Relaxed structures from a DFT study of these cases:
- As on Ga's site with added H near the interface of Al2O3 on cation-terminated In0.5Ga0.5As(001)
- As on Ga's site near the interface of Al2O3 on cation-terminated In0.5Ga0.5As(001)

They can include metastable forms and reference structures, such as a clean host or a free molecule. Learned potentials proposed many of the starting structures, and made any amorphous part.

A periodic cell (Al58As49Ga27H3In28O98, charge -1), relaxed in r2SCAN:
263
Lattice="11.849 0 0 0 11.7451 0 0.4268 0.5867 31.418" pbc="T T T"
Ga 9.101 3.113 0.049
In 6.529 5.644 0.011
In 0.518 0.101 0.105
O 7.931 10.641 0.127
Ga 2.703 3.297 0.251
In 11.45 6.653 0.282
In 6.146 0.065 0.46
Ga 9.014 9.311 0.85
Ga 2.958 9.167 0.874
As 4.403 4.748 1.504
As 7.666 1.818 1.641
As 10.31 4.665 1.572
As 7.543 7.516 1.681
As 1.757 1.657 1.855
As 1.571 7.501 1.857
As 10.595 10.789 1.907
As 4.447 10.64 2.026
In 0.098 3.207 3.11
In 5.938 3.266 3.067
Ga 8.913 6.047 3.069
Ga 9.044 0.378 3.216
Ga 3.133 6.095 3.188
In 6.032 8.976 3.289
In 0.192 9.206 3.4
Ga 3.02 0.306 3.483
As 10.378 7.443 4.466
As 1.745 4.62 4.625
As 7.503 4.76 4.578
As 7.696 10.524 4.637
As 4.55 1.77 4.74
As 10.284 1.906 4.686
As 4.34 7.631 4.725
As 1.603 10.725 4.982
Ga 8.954 8.784 5.905
Ga 8.932 3.432 6.04
Ga 3.096 3.19 6.146
In 0.162 6.153 6.087
In 6.165 0.265 6.22
In 5.962 6.161 6.169
Ga 3.053 9.181 6.205
In 11.519 0.556 6.574
As 10.609 9.919 7.252
As 7.665 2.019 7.571
As 4.439 4.64 7.644
As 10.387 4.74 7.585
As 1.801 7.552 7.615
As 7.586 7.615 7.608
As 1.727 1.785 7.661
As 4.513 10.566 7.679
H 9.546 10.41 8.231
As 9.503 0.869 8.665
Ga 9.015 6.182 9.048
Ga 3.097 0.293 9.087
In 0.213 3.377 9.102
Ga 3.161 6.151 9.093
In 6.009 3.242 9.192
In 0.191 8.868 9.165
In 6.142 9.171 9.215
As 1.643 10.581 10.516
As 4.45 1.706 10.618
As 10.42 2.039 10.629
As 1.778 4.798 10.613
As 7.619 4.779 10.575
As 4.462 7.646 10.56
As 10.319 7.567 10.639
As 7.82 10.606 10.566
In 11.85 0.269 12.009
Ga 3.061 3.226 12.01
Ga 3.002 9.078 11.96
In 6.133 11.941 11.999
Ga 8.939 3.347 12.09
In 11.947 6.145 12.123
In 6.028 6.204 12.101
Ga 8.851 9.028 12.066
As 1.622 1.813 13.443
As 4.388 10.527 13.364
As 7.619 1.819 13.49
As 4.425 4.666 13.506
As 10.29 10.482 13.491
As 10.364 4.678 13.62
As 1.673 7.677 13.561
As 7.653 7.561 13.662
Ga 3.048 0.286 14.725
Ga 9.002 0.316 14.88
Ga 3.055 6.139 14.932
In 5.972 9.153 14.9
In 5.975 3.193 15.016
In 11.942 3.204 15.111
Ga 9.016 6.07 15.138
In 11.801 9.023 15.061
As 1.61 10.718 16.213
As 4.478 1.477 16.322
As 7.461 10.785 16.3
As 4.495 7.576 16.393
As 10.369 1.585 16.511
As 1.771 4.721 16.486
As 7.64 4.529 16.566
As 10.387 7.47 16.708
Ga 2.899 9.07 17.408
Ga 8.756 9.138 17.498
Ga 3.072 2.924 17.621
In 6.419 6.457 17.793
In 0.432 0.493 18.019
Ga 8.881 2.829 18.013
O 1.535 8.012 18.159
In 6.085 0.407 18.261
In 0.488 6.202 18.294
O 7.382 8.178 18.393
O 1.628 2.136 18.586
O 7.855 1.5 18.929
O 4.345 3.342 18.941
H 9.662 3.694 19.04
O 2.815 10.041 19.093
O 8.752 10.184 19.129
O 3.383 6.031 19.51
O 4.348 0.713 19.599
Al 1.364 8.999 19.588
O 5.73 10.253 19.679
O 0.741 4.639 19.764
Al 4.596 4.851 19.78
O 6.085 5.844 19.794
Al 7.227 9.312 19.759
O 11.512 9.348 19.835
O 11.683 11.771 19.959
Al 1.169 2.971 20.066
Al 10.207 10.655 20.123
Al 4.053 10.799 20.141
O 11.812 6.976 20.478
Al 4.395 2.259 20.567
Al 8.034 1.484 20.742
O 11.491 2.513 20.825
O 6.296 2.216 20.898
O 2.287 8.333 20.948
Al 3.119 6.825 20.993
O 9.6 0.506 21.112
O 2.619 2.942 21.085
Al 0.483 5.527 21.248
O 7.219 8.224 21.198
Al 11.029 8.355 21.337
O 4.775 4.038 21.371
Al 6.221 6.727 21.359
O 9.616 9.561 21.418
O 8.589 3.108 21.503
Al 11.454 0.851 21.623
O 3.217 10.63 21.802
Al 10.319 3.295 21.944
Al 6.733 3.702 21.905
O 7.369 11.934 21.914
O 2.149 5.672 21.993
O 4.573 6.94 21.984
O 4.327 1.215 22.169
O 10.982 4.92 22.232
O 1.275 0.934 22.386
Al 3.096 4.089 22.43
O 6.951 5.452 22.359
O 9.919 7.404 22.47
Al 8.519 8.566 22.494
O 0.364 9.061 22.522
Al 2.182 9.259 22.468
Al 6.009 1.1 22.599
Al 9.01 11.496 22.796
Al 2.9 12.119 22.815
O 10.893 11.452 23.023
O 11.035 2.338 23.259
O 6.543 2.707 23.354
Al 10.3 6.038 23.488
O 1.631 3.753 23.604
O 2.904 8.107 23.632
O 4.183 4.755 23.696
O 8.576 9.974 23.669
Al 1.062 2.069 23.787
Al 3.829 6.564 23.8
O 7.633 7.695 23.832
Al 11.831 10.233 23.815
O 8.867 1.168 23.94
Al 7.287 5.999 24.048
O 1.814 10.338 24.072
O 8.971 5.184 24.242
O 6.196 0.466 24.367
O 2.825 1.29 24.358
O 11.774 6.365 24.441
Al 7.361 1.78 24.585
Al 1.204 5.11 24.726
O 5.309 6.821 24.719
Al 10.334 1.684 24.903
Al 8.199 8.946 25.094
Al 2.422 8.983 25.097
O 12.116 1.449 25.229
Al 5.061 4.639 25.238
O 6.817 4.79 25.249
O 2.647 5.949 25.245
O 11.043 9.559 25.233
O 6.379 9.551 25.381
O 9.497 7.571 25.558
Al 8.556 4.147 25.715
Al 11.422 7.77 25.71
O 10.261 3.362 25.798
Al 6.113 11.231 25.848
Al 3.726 1.455 25.88
Al 5.421 8.166 25.882
O 7.858 2.522 26.044
O 4.653 3.019 25.962
O 1.265 8.315 26.216
O 3.75 8.752 26.213
O 9.773 0.503 26.273
O 1.059 4.297 26.306
O 4.604 11.797 26.534
O 8.611 9.709 26.688
Al 10.306 10.511 26.692
Al 0.776 1.039 26.829
O 4.543 5.357 26.89
Al 2.639 5.099 27.016
O 2.427 1.478 27.12
Al 11.449 3.655 27.1
O 11.158 6.559 27.057
Al 9.393 6.657 27.062
O 6.588 7.476 27.071
O 12.129 11.167 27.057
O 6.982 12.05 27.204
O 8.721 5.058 27.254
Al 8.483 1.3 27.375
Al 2.625 8.085 27.595
Al 4.872 3.658 27.736
O 11.582 2.05 27.867
O 1.936 6.445 27.98
Al 7.643 8.851 28.03
Al 5.608 6.339 28.117
O 3.121 3.801 28.205
O 10.842 9.446 28.193
O 4.182 7.554 28.407
O 6.058 9.715 28.417
Al 5.448 12.09 28.355
O 4.939 2.081 28.46
O 8.707 2.681 28.525
O 6.254 4.63 28.481
Al 12.127 6.2 28.458
O 8.877 7.478 28.467
Al 0.403 10.382 28.602
Al 7.992 4.24 28.72
O 11.778 4.484 28.693
O 1.995 9.507 28.688
Al 3.11 1.936 28.76
O 9.293 12.075 28.825
O 3.739 11.887 29.142
Al 10.682 1.327 29.251
Al 5.213 8.567 29.422
Al 10.007 8.487 29.456
O 8.455 9.529 29.504
O 6.214 7.126 29.725
O 11.454 7.193 29.679
O 11.827 11.718 29.731
Al 3.05 10.464 29.772
Al 8.122 11.19 29.794
O 6.546 12.017 29.83
O 1.74 2.104 29.91
Al 0.67 3.519 30.026
O 8.329 4.766 30.424
O 10.922 2.639 30.543
O 4.21 9.374 30.587
H 4.155 3.22 30.69
O 1.535 4.625 31.062
O 10.489 8.849 31.163
O 2.174 10.764 31.26

A periodic cell (Al58As49Ga27H3In28O98, charge -1), relaxed in r2SCAN:
263
Lattice="11.849 0 0 0 11.7451 0 0.4268 0.5867 31.418" pbc="T T T"
In 6.527 5.635 0.013
In 0.49 0.1 0.087
Ga 9.095 3.11 0.061
O 7.938 10.627 0.11
Ga 2.68 3.315 0.241
In 11.447 6.615 0.265
In 6.177 0.078 0.437
Ga 8.994 9.281 0.848
Ga 2.93 9.161 0.852
As 4.388 4.749 1.505
As 10.279 4.674 1.576
As 7.665 1.823 1.658
As 7.521 7.494 1.71
As 1.694 1.689 1.83
As 1.576 7.458 1.815
As 4.452 10.645 1.944
As 10.578 10.766 1.896
In 0.052 3.246 3.129
In 5.917 3.276 3.082
Ga 8.883 6.014 3.114
Ga 9.042 0.359 3.221
Ga 3.118 6.079 3.207
In 5.974 8.979 3.271
In 0.121 9.102 3.327
Ga 3.073 0.359 3.351
As 10.356 7.394 4.517
As 7.518 4.682 4.632
As 7.614 10.545 4.591
As 4.478 1.799 4.723
As 10.281 1.893 4.695
As 1.685 4.661 4.658
As 4.323 7.615 4.741
As 1.796 10.543 4.729
Ga 8.924 8.847 5.827
In 0.148 0.379 5.982
In 6.145 0.37 6.193
Ga 3.041 3.228 6.161
Ga 8.816 3.256 6.175
In 5.969 6.148 6.161
In 0.163 6.19 6.215
Ga 3.014 9.07 6.304
As 10.565 10.183 6.996
H 9.48 11.104 7.548
As 1.661 1.747 7.641
As 4.356 4.717 7.64
As 10.325 4.682 7.597
As 7.625 7.634 7.58
As 4.482 10.605 7.62
As 7.75 1.733 7.718
As 1.53 7.788 7.809
In 6.046 3.214 8.965
Ga 2.99 6.229 9.042
Ga 3.082 0.29 9.088
In 11.856 3.18 9.122
Ga 8.99 6.153 9.065
In 6.101 9.169 9.098
In 11.517 9.488 9.339
As 9.514 11.615 9.7
As 4.441 1.801 10.526
As 1.665 4.706 10.539
As 7.596 4.71 10.536
As 4.467 7.624 10.536
As 10.296 7.575 10.629
As 1.69 10.603 10.574
As 7.66 10.484 10.826
As 10.43 1.807 10.906
Ga 3.041 9.057 11.948
Ga 3.055 3.258 11.975
In 6.032 0.39 12.053
Ga 8.943 3.347 12.1
In 6.047 6.169 12.054
In 11.971 6.157 12.078
In 0.21 0.261 12.234
Ga 8.949 8.923 12.198
As 4.415 10.528 13.363
As 7.639 1.846 13.54
As 4.428 4.682 13.486
As 1.692 7.671 13.549
As 10.34 10.472 13.543
As 1.761 1.875 13.569
As 10.379 4.704 13.604
As 7.624 7.513 13.701
Ga 3.135 0.286 14.789
Ga 9.018 0.299 14.906
Ga 3.067 6.143 14.929
In 5.99 9.162 14.916
In 5.972 3.229 15.027
In 11.954 3.241 15.122
In 11.834 8.994 15.098
Ga 9.034 6.059 15.155
As 1.637 10.721 16.222
As 7.477 10.782 16.32
As 4.534 1.496 16.37
As 4.502 7.583 16.396
As 10.387 1.601 16.51
As 1.788 4.741 16.502
As 7.649 4.536 16.583
As 10.4 7.456 16.732
Ga 2.914 9.073 17.424
Ga 8.774 9.133 17.51
Ga 3.081 2.934 17.63
In 6.424 6.467 17.8
In 0.444 0.499 18.021
Ga 8.899 2.836 18.022
O 1.542 8.023 18.169
In 6.108 0.416 18.288
In 0.508 6.208 18.315
O 7.393 8.182 18.401
O 1.636 2.143 18.588
O 7.882 1.504 18.939
O 4.351 3.352 18.951
H 9.681 3.707 19.041
O 2.828 10.046 19.106
O 8.764 10.187 19.137
O 3.386 6.038 19.519
O 4.352 0.718 19.61
Al 1.373 9.009 19.599
O 5.744 10.264 19.687
O 0.751 4.643 19.776
Al 4.601 4.859 19.789
O 6.088 5.853 19.799
Al 7.239 9.318 19.766
O 11.52 9.352 19.844
O 11.689 11.778 19.96
Al 1.177 2.974 20.072
Al 10.217 10.661 20.13
Al 4.064 10.806 20.152
O 11.822 6.979 20.489
Al 4.401 2.266 20.573
Al 8.048 1.489 20.751
O 11.495 2.517 20.822
O 6.305 2.219 20.898
Al 3.125 6.831 21.002
O 2.293 8.339 20.957
O 9.611 0.509 21.121
O 2.626 2.945 21.09
O 7.225 8.229 21.202
Al 0.49 5.529 21.26
Al 11.036 8.359 21.345
O 4.784 4.041 21.377
Al 6.228 6.732 21.365
O 9.623 9.568 21.426
O 8.597 3.113 21.506
Al 11.458 0.859 21.633
O 3.229 10.632 21.812
Al 10.326 3.298 21.944
Al 6.738 3.705 21.909
O 7.376 11.933 21.912
O 2.157 5.677 22.003
O 4.58 6.943 21.99
O 4.335 1.221 22.173
O 10.987 4.921 22.238
O 1.283 0.934 22.385
Al 3.101 4.089 22.435
O 6.956 5.454 22.362
O 9.923 7.406 22.471
Al 8.524 8.569 22.498
O 0.37 9.065 22.529
Al 2.188 9.263 22.477
Al 6.017 1.1 22.598
Al 9.015 11.495 22.8
Al 2.909 12.124 22.816
O 10.898 11.454 23.035
O 11.043 2.328 23.249
O 6.549 2.707 23.356
Al 10.301 6.042 23.491
O 1.634 3.753 23.603
O 2.911 8.108 23.637
O 4.188 4.753 23.7
O 8.577 9.975 23.674
Al 1.073 2.066 23.79
Al 3.833 6.564 23.806
O 7.636 7.696 23.831
Al 11.836 10.234 23.824
O 8.866 1.173 23.936
Al 7.287 6.001 24.051
O 1.818 10.339 24.079
O 8.973 5.184 24.24
O 6.198 0.462 24.362
O 2.827 1.293 24.357
O 11.78 6.366 24.436
Al 7.361 1.777 24.591
Al 1.207 5.111 24.724
O 5.317 6.819 24.721
Al 10.34 1.674 24.893
Al 8.2 8.942 25.096
Al 2.426 8.984 25.101
O 12.121 1.445 25.228
Al 5.068 4.63 25.238
O 6.823 4.785 25.248
O 2.652 5.948 25.245
O 11.044 9.554 25.236
O 6.378 9.544 25.38
O 9.499 7.564 25.553
Al 8.561 4.14 25.707
Al 11.426 7.769 25.707
O 10.264 3.355 25.78
Al 6.108 11.225 25.84
Al 3.724 1.451 25.881
Al 5.422 8.162 25.888
O 4.66 3.01 25.959
O 7.857 2.519 26.052
O 1.268 8.31 26.214
O 3.753 8.752 26.216
O 9.773 0.494 26.258
O 1.061 4.295 26.301
O 4.6 11.789 26.527
O 8.611 9.699 26.691
Al 10.304 10.505 26.696
Al 0.773 1.035 26.832
O 4.551 5.349 26.887
Al 2.644 5.096 27.014
O 11.163 6.553 27.047
O 2.425 1.476 27.118
Al 11.446 3.652 27.087
Al 9.399 6.645 27.054
O 6.594 7.465 27.068
O 12.123 11.164 27.058
O 6.977 12.046 27.189
O 8.737 5.04 27.25
Al 8.485 1.281 27.362
Al 2.623 8.081 27.594
Al 4.879 3.651 27.732
O 11.575 2.05 27.858
O 1.938 6.439 27.976
Al 7.644 8.833 28.029
Al 5.617 6.326 28.115
O 3.128 3.797 28.198
O 10.839 9.44 28.198
Al 5.447 12.085 28.347
Al 12.128 6.191 28.448
O 4.185 7.543 28.398
O 6.06 9.703 28.414
O 4.94 2.076 28.457
O 8.76 2.66 28.526
O 6.272 4.612 28.467
O 8.88 7.461 28.46
Al 0.391 10.388 28.609
Al 8.012 4.218 28.715
O 11.768 4.479 28.68
O 1.986 9.507 28.679
Al 3.109 1.937 28.758
O 9.284 12.044 28.797
O 3.74 11.886 29.136
Al 10.636 1.353 29.233
Al 5.21 8.556 29.417
Al 10.006 8.47 29.455
O 8.45 9.504 29.506
O 6.211 7.113 29.723
O 11.453 7.185 29.666
O 11.796 11.734 29.721
Al 3.044 10.462 29.758
Al 8.12 11.166 29.779
O 6.557 12.015 29.811
O 1.735 2.109 29.9
Al 0.657 3.517 30.016
O 8.327 4.747 30.419
O 10.911 2.642 30.543
O 4.195 9.365 30.57
H 4.133 3.238 30.681
O 1.513 4.645 31.039
O 10.474 8.816 31.168
O 2.152 10.763 31.238

A periodic cell (Al58As49Ga27H3In28O98, net moment 1 μB), relaxed in r2SCAN:
263
Lattice="11.849 0 0 0 11.7451 0 0.4268 0.5867 31.418" pbc="T T T"
In 0.459 0.112 0.046
In 6.53 5.631 0.003
Ga 9.105 3.137 0.084
O 7.914 10.639 0.105
Ga 2.666 3.318 0.222
In 11.455 6.617 0.258
In 6.148 0.074 0.44
Ga 8.997 9.305 0.82
Ga 2.924 9.179 0.851
As 4.383 4.754 1.494
As 10.274 4.715 1.623
As 7.655 1.823 1.653
As 7.53 7.519 1.677
As 1.661 1.681 1.795
As 1.562 7.481 1.825
As 10.564 10.788 1.891
As 4.432 10.649 1.991
In 0.047 3.225 3.114
In 5.918 3.279 3.056
Ga 8.894 6.123 3.136
Ga 9.027 0.377 3.216
Ga 3.114 6.09 3.181
In 6.01 8.976 3.262
In 0.098 9.121 3.322
Ga 2.975 0.357 3.351
As 1.692 4.642 4.623
As 7.517 4.737 4.581
As 10.316 7.531 4.62
As 7.65 10.541 4.616
As 4.412 1.811 4.662
As 10.309 1.853 4.714
As 4.346 7.612 4.716
As 1.693 10.565 4.797
In 5.985 0.253 6.041
Ga 8.928 3.38 6.041
In 0.114 6.132 6.121
Ga 8.97 9.008 6.064
In 11.873 0.306 6.183
Ga 3.025 3.217 6.152
In 5.977 6.148 6.157
Ga 3.051 9.097 6.227
As 7.335 2.078 7.316
As 10.378 10.367 7.549
As 1.672 1.746 7.642
As 4.354 4.709 7.624
As 10.338 4.684 7.612
As 1.688 7.596 7.642
As 7.608 7.61 7.609
As 4.459 10.572 7.642
H 8.215 1.155 8.258
Ga 3.057 0.277 9.093
In 11.901 3.188 9.125
In 5.944 3.305 9.12
Ga 3.034 6.148 9.097
Ga 8.994 6.156 9.08
In 11.945 9.031 9.122
In 6.027 9.067 9.105
As 9.203 11.693 9.408
As 4.438 1.733 10.565
As 1.678 4.683 10.568
As 7.635 4.705 10.568
As 4.43 7.575 10.577
As 10.364 7.554 10.606
As 1.671 10.559 10.554
As 10.411 1.775 10.776
As 7.621 10.368 10.76
Ga 3.057 3.22 12.007
Ga 3.025 9.052 11.974
In 6.084 0.329 12.059
Ga 9.006 3.299 12.091
In 11.973 6.12 12.114
In 6.062 6.151 12.092
In 12.004 0.242 12.159
Ga 9.01 8.916 12.162
As 4.428 10.507 13.364
As 1.72 1.823 13.534
As 7.659 1.829 13.525
As 4.432 4.655 13.497
As 10.344 10.466 13.535
As 10.387 4.671 13.623
As 1.69 7.654 13.562
As 7.663 7.521 13.676
Ga 3.128 12.015 14.777
Ga 9.018 0.287 14.909
Ga 3.074 6.127 14.941
In 6.007 9.142 14.918
In 5.986 3.203 15.034
In 11.963 3.208 15.137
In 11.837 8.986 15.106
Ga 9.045 6.052 15.158
As 1.641 10.71 16.22
As 7.477 10.775 16.319
As 4.528 1.477 16.362
As 4.514 7.567 16.395
As 10.392 1.574 16.516
As 1.792 4.724 16.502
As 7.657 4.528 16.578
As 10.402 7.451 16.735
Ga 2.924 9.063 17.423
Ga 8.778 9.132 17.515
Ga 3.088 2.921 17.634
In 6.436 6.457 17.807
In 0.455 0.482 18.035
Ga 8.903 2.819 18.023
O 1.546 8.018 18.16
In 6.105 0.408 18.299
In 0.518 6.201 18.321
O 7.395 8.18 18.399
O 1.638 2.136 18.587
O 7.877 1.498 18.937
O 4.356 3.348 18.946
H 9.689 3.697 19.032
O 2.831 10.04 19.098
O 8.763 10.189 19.134
O 3.386 6.036 19.513
O 4.348 0.717 19.605
Al 1.373 9.003 19.593
O 5.747 10.269 19.677
O 0.754 4.638 19.773
Al 4.6 4.855 19.789
O 6.089 5.849 19.799
Al 7.241 9.317 19.766
O 11.519 9.349 19.832
O 11.691 11.774 19.967
Al 1.177 2.968 20.073
Al 10.217 10.661 20.133
Al 4.061 10.805 20.151
O 11.824 6.975 20.48
Al 4.401 2.262 20.577
Al 8.044 1.487 20.754
O 11.493 2.516 20.817
O 6.303 2.216 20.898
Al 3.126 6.829 20.999
O 2.292 8.335 20.951
O 9.608 0.507 21.121
O 2.628 2.943 21.088
O 7.224 8.229 21.2
Al 0.492 5.527 21.258
Al 11.035 8.356 21.338
O 4.783 4.039 21.375
Al 6.229 6.732 21.365
O 9.623 9.561 21.419
O 8.595 3.113 21.501
Al 11.455 0.863 21.64
O 3.226 10.63 21.805
Al 10.325 3.299 21.939
Al 6.738 3.704 21.908
O 7.373 11.934 21.917
O 2.158 5.675 21.999
O 4.58 6.944 21.988
O 4.334 1.214 22.173
O 10.989 4.921 22.234
O 1.282 0.934 22.386
Al 3.101 4.089 22.435
O 6.957 5.453 22.36
O 9.924 7.404 22.468
Al 8.525 8.568 22.497
O 0.368 9.067 22.522
Al 2.186 9.261 22.472
Al 6.014 1.1 22.605
Al 9.009 11.502 22.808
Al 2.905 12.118 22.818
O 10.891 11.456 23.04
O 11.042 2.324 23.241
O 6.546 2.709 23.358
Al 10.306 6.041 23.488
O 1.634 3.756 23.603
O 2.909 8.109 23.635
O 4.189 4.757 23.697
O 8.576 9.976 23.672
Al 1.076 2.068 23.791
Al 3.834 6.567 23.803
O 7.632 7.698 23.829
Al 11.835 10.235 23.82
O 8.858 1.183 23.942
Al 7.295 6.001 24.047
O 1.819 10.343 24.071
O 8.976 5.186 24.237
O 6.194 0.468 24.37
O 2.826 1.297 24.356
O 11.782 6.37 24.434
Al 7.353 1.786 24.601
Al 1.211 5.115 24.724
O 5.313 6.816 24.727
Al 10.341 1.678 24.887
Al 8.197 8.945 25.096
Al 2.427 8.989 25.097
O 12.12 1.455 25.229
Al 5.069 4.646 25.238
O 6.827 4.789 25.248
O 2.657 5.949 25.249
O 11.044 9.557 25.234
O 6.375 9.548 25.384
O 9.495 7.568 25.552
Al 8.563 4.144 25.703
Al 11.427 7.774 25.702
O 10.261 3.357 25.771
Al 6.098 11.227 25.843
Al 3.719 1.462 25.88
Al 5.419 8.163 25.889
O 4.658 3.022 25.96
O 7.851 2.525 26.069
O 1.269 8.317 26.211
O 3.752 8.76 26.216
O 9.771 0.497 26.255
O 1.06 4.304 26.302
O 4.592 11.799 26.533
O 8.609 9.702 26.694
Al 10.304 10.508 26.693
Al 0.764 1.047 26.836
O 4.558 5.357 26.897
Al 2.645 5.106 27.014
O 11.162 6.564 27.044
O 2.418 1.49 27.118
Al 11.442 3.663 27.078
Al 9.398 6.649 27.052
O 6.594 7.471 27.074
O 12.117 11.174 27.057
O 6.966 12.051 27.194
O 8.75 5.037 27.252
Al 8.481 1.271 27.352
Al 2.619 8.094 27.594
Al 4.882 3.659 27.73
O 11.568 2.067 27.86
O 1.939 6.449 27.979
Al 7.646 8.833 28.031
Al 5.621 6.329 28.117
O 3.129 3.809 28.202
O 10.836 9.447 28.201
Al 5.432 12.098 28.344
Al 12.128 6.201 28.443
O 4.183 7.556 28.401
O 6.07 9.708 28.432
O 4.936 2.087 28.462
O 8.829 2.655 28.535
O 6.292 4.608 28.467
O 8.88 7.461 28.463
Al 12.224 10.412 28.614
Al 8.036 4.211 28.713
O 11.76 4.491 28.676
O 1.972 9.521 28.684
Al 3.102 1.953 28.752
O 9.254 12.036 28.79
O 3.728 11.899 29.138
Al 10.561 1.415 29.212
Al 5.205 8.563 29.422
Al 10.008 8.474 29.454
O 8.448 9.498 29.521
O 6.202 7.113 29.73
O 11.446 7.181 29.67
O 11.752 11.77 29.71
Al 3.035 10.472 29.756
Al 8.09 11.161 29.77
O 6.532 12.023 29.818
O 1.734 2.13 29.902
Al 0.648 3.532 30.007
O 8.334 4.745 30.425
O 10.901 2.672 30.558
O 4.189 9.378 30.577
H 4.139 3.25 30.682
O 1.499 4.66 31.042
O 10.489 8.83 31.166
O 2.143 10.78 31.239
